* La4Au2N in #64: r2SCAN d_NN(La–N) 2.59 angstrom, d_NN(La–Au) 3.00 angstrom
* AgIn4GaSe8 in P-42m: r²SCAN+rVV10 d_NN(Ga–Se) 2.43 angstrom, d_NN(In–Se) 2.56 angstrom, d_NN(Ag–Se) 2.63 angstrom